First-principles data

YIn<sub>2</sub>N<sub>3</sub> (yttrium indium nitride) [P-3m1] | DFT (r2SCAN) | heat of formation: -0.6 eV per atom
KRbH2 [P4/mmm] | DFT (r2SCAN) | heat of formation: -0.2 eV per atom
PtRuGeSi [Pm] | DFT (PBEsol) | heat of formation: -0.6 eV per atom
intermetallic Ni<sub>3</sub>Cu<sub>5</sub> [Cm] | DFT (PBEsol) | heat of formation: 0.0 eV per atom
Nb3W2Si3 [P63/mcm] | DFT (PBEsol) | heat of formation: -0.5 eV per atom
PbGeSi4 [P3m1] | RPBE | heat of formation: 0.2 eV per atom
VNiSi [F-43m] | DFT (PBE) | heat of formation: -0.3 eV per atom
LaOs<sub>3</sub>Si<sub>2</sub> (lanthanum osmium silicide) [P6/mmm] | DFT (PBEsol) | heat of formation: -0.4 eV per atom
ReHfTe<sub>4</sub> (rhenium hafnium telluride) [P3m1] | DFT-LDA (remark: doubtful: it includes the strain energy of another functional's geometry) | heat of formation: -0.2 eV per atom
Ag2PdPbO4 [I-4m2] | DFT-LDA (remark: doubtful: it includes the strain energy of another functional's geometry) | heat of formation: -0.5 eV per atom
WVN<sub>2</sub> (tungsten vanadium nitride) [P-3m1] | DFT (PBEsol) | heat of formation: -0.9 eV per atom
InGa2N2As [Cm] | PET-MAD-S 1.6 (machine-learned potential) | heat of formation: -0.3 eV per atom